DFT results

| crystal | space group | system | theory | remark | net magnetic moment [μB/atom] |
|---|---|---|---|---|---|
| Co1 Ni1 Pt2 | #65 | - | revPBE | - | 0.87 |
| Bi1 La2 O6 Ti1 | #146 | - | hybrid DFT (HSE06) | - | 0.10 |
| Br2 Cr1 O2 Ti1 | #25 | in the unit cell of TiCrO2Cl2 | vdW-DF-cx+U | - | 0.67 |
| V2SbTe | P-6m2 | - | hybrid DFT (HSE06) | not the ground state | 1.23 |
| Al1 Bi2 Fe1 O6 | #146 | ε_biax = +2% in the (0001) plane | PBEsol0 | not the ground state | 0.50 |
| Hf2 Se8 V1 Zr1 | #164 | - | DFT (r2SCAN) | - | 0.09 |
| Cr6 Li2 Na1 O12 | #147 | - | DFT (r2SCAN) | - | 0.71 |
| vanadium diselenide | #164 | in the unit cell of SnSe2 | DFT-LDA | - | 0.38 |
| F3 Li1 Ni1 | #148 | - | DFT (r2SCAN) | - | 0.00 |
| Cr1 Nb1 Se2 | #187 | ε_biax = +2% in the (10-10) plane | DFT (r2SCAN) | not the ground state | 1.10 |
| L12 Fe3Ni | - | - | DFT (PBE) | - | 2.07 |
| Ni1 O8 P2 V1 | #11 | - | PBE+U | - | 0.08 |
| ScFe3Pt3P4 | Amm2 | spins ferromagnetic | DFT (PBEsol) | - | 0.10 |
| Cr1 N2 Ti1 | #166 | 6 GPa | r2SCAN+rVV10 | doubtful | 0.51 |
| Co1 Fe1 Mn1 Pt1 | #38 | - | DFT (PBEsol) | - | 2.21 |
| Bi2 Fe1 O6 Ru1 | #146 | - | DFT (r2SCAN) | - | 0.49 |